Calculated properties

ωB97M-V/SMD//B3LYP-D4 run on Ge–Si bond oxidation by H2O2 in aqueous solution for the Ge(OSiH3)(SiH3)2-SiH3 cluster model of SiGe beneath its native oxide, 1 M etchant, +3 explicit H2O, multi-step oxidation (remark: this method missed its lab check; ωB97M-V's barriers for Ge and SiGe are far above those from measured etch rates) finished: log10 of the Eyring rate per bond in s⁻¹ (25 °C, 1 mol/L of etchant) = -4.2, log10 of the second-order Eyring rate constant per bond in L mol⁻¹ s⁻¹ (25 °C, dilute limit) = -4.2
DLPNO-CCSD(T)/CBS//B3LYP-D4 plus ωB97M-V/SMD solvation run on the aqueous cleavage of the Si-Si bond of SiF3-SiH2SiH3 (a cluster model of silicon) by HF2⁻, 3 further explicit waters, etchant at 1 mol/L, associative path (remark: this method missed its lab check; the change with temperature is unreliable) finished: log10 of the Eyring rate per bond in s⁻¹ (80 °C, 1 mol/L of etchant) = 3.9